* clean (0001) surface of ruthenium, C atom (bonded to H, 2 C and Co; C-C 1.42 to 1.43 Å, C-Co 2.09 Å; one of 5 alike) of intact adsorbed CoCp2, θ = 0.99 nm⁻²: PBEsol ΔSCF on r2SCAN+rVV10 geometries (remark: its lab check passed, but had no case like this; may be in another magnetic state; a charge-transfer final state, so the main line may lie higher) C 1s core-level binding energy relative to E_F (calibrated against one experimental peak) 284.65 eV
* the reactant complex of the gas-phase ligand exchange Cu(iPr-amd) + SiH(CH3)3 → CuH + Si(CH3)3(N(C(CH3)(NCH(CH3)2))(CH(CH3)2)), singlet; iPr-amd: N,N'-diisopropylacetamidinate: ωB97M-V//ωB97X-D3(BJ) (remark: not checked against measurements) enthalpy minus the summed enthalpies of the isolated reactants, all at 298 K -97.9 kJ mol⁻¹
* BeTe (space group F-43m, #216), under uniaxial tension along [110], all other stress components relaxed: DFT (r2SCAN) lateral strain in the [001] direction at 1% elongation -0.4 %, lateral strain in the [001] direction at 2.5% elongation -0.9 %, lateral strain in the [001] direction at 5% elongation -1.9 %, lateral strain in the [001] direction at 7.5% elongation -3.0 %, lateral strain in the [001] direction at 10% elongation -4.0 %, lateral strain in the [001] direction at 12.5% elongation -5.1 %
* stibnite (Sb2S3), Ag at an interstitial site: DD-RSH-CAM nearest-neighbour Ag–S distance, charge state +3 2.49 Å, nearest-neighbour Ag–S distance, charge state +1 2.40 Å, nearest-neighbour Ag–S distance, charge state -1 2.52 Å
* fluorinated monoclinic ZrO2(-111), with 18.0 F per nm², recoil ejection of ZrF from the surface, kick along the outward normal to the group ZrF as a whole with ligands that it shared with its neighbours, which has 3 Zr-O, 3 Zr-F and 1 F-Zr bonds to the surface and whose Zr lies 2.30 Å below the highest atom, 1.33 nm² cell at 0 K: HSE06 on r2SCAN geometries (remark: not checked against measurements) E_removal (neutral ZrF to infinite separation, unrelaxed) 18.60 eV
* α-cristobalite SiO2(101) slab with single (Q3) silanols at a coverage of 4.9 nm⁻², O atom (in C3H7O2V; bonded to C and V; accepting an H bond from O) of the adsorbed product of the step O-VO(OiPr)2* + H → O-VO(OiPr)* + iPrOH (earlier: VO(OiPr)3 binds at O-H and loses OiPr as iPrOH), θ = 0.61 nm⁻²: r2SCAN ΔSCF on r2SCAN+rVV10 geometries (remark: not checked against measurements; the product may have lower forms) core-level O 1s binding-energy shift (relative to O bonded to C and V in gaseous VO(OiPr)3) -0.35 eV, initial-state part of the O 1s shift (relative to O bonded to C and V in gaseous VO(OiPr)3) -0.01 eV, final-state (screening) part of the O 1s shift (relative to O bonded to C and V in gaseous VO(OiPr)3) -0.34 eV
* reaction Ta(N(CH3)2)5(g) + SiH2Cl2(g) → Ta(N(CH3)2)4(SiHCl2)(g) + HN(CH3)2(g): PBE0-D3(BJ)//ωB97X-D3(BJ) (remark: not checked against measurements) H(TS) − ΣH(isolated starting reactants) at 298 K for step 1 of 2 on the singlet path 46.8 kJ mol⁻¹
* zinc-blende GaP (space group F-43m, #216), O–Zn complex (O_P–Zn_Ga), charge -1, spin 1/2, about Cs symmetry, nucleus: P with 4 Ga at 2.36 to 2.37 Å, 6.0 Å from the atom with the most spin, mean of 2 alike: PBEsol on HSE06 geometries (remark: this charge is never the stable one; the isotropic part lacks core polarization; in a test radical the isotropic part was over 25% off the all-electron value) ³¹P isotropic hyperfine interaction a_iso 77.3 MHz, ³¹P anisotropic hyperfine coupling constant b (A∥ = a + 2b) 4.83 MHz
* a-GaZnO (Ga:Zn = 5:1), O atom (bonded to 3 Ga at 1.83 to 1.99 Å), quenched sample no. 4, free of defects: LAK on r2SCAN geometries (remark: such values missed their lab check; a learned potential made the glass) electric quadrupole coupling constant C_Q of the O-17 nucleus 5.15 MHz
* the fourth transition state in the aqueous cleavage of the Si-Si bond of SiHF-Si on an edge of a ten-atom cage cut from silicon and capped with H, as on a (100) face (a cluster model of silicon) by F⁻ with NH4⁺, 3 further explicit waters, etchant at 1 mol/L, its parts already together, associative path; at this point: H transfer: B3LYP-D4/C-PCM interatomic distance r(Si-Si) for the bond to the departing group 4.365 Å, modulus of the imaginary frequency ω_i 900 1/cm
* β-Ga2O3 (space group C2/m, #12), Mg–Mg complex (Mg_Ga–Mg_Ga), charge +1, spin 3/2, on the Ga site with 6 O at a mean 2.00 Å and the Ga site with 6 O at a mean 2.00 Å, about C1 symmetry, nucleus: Ga with 4 O at 1.81 to 1.91 Å, 3.63 Å from the atom with the most spin: PBEsol on HSE06 geometries e²qQ/h for ⁶⁹Ga 24.0 MHz, Voronoi spin population of the atom -0.003 electrons
* aqueous [Co(SO4)2(H2O)4]⁻, octahedral, singlet, ligand bound by 2 sulfuryl O; ligand, in any protonation state: sulfate: ωB97M-V/SMD//B3LYP-D4 with no outer waters WBI(Co–O), ligand sulfuryl group 0.39, Wiberg bond order between Co and coordinated water 0.36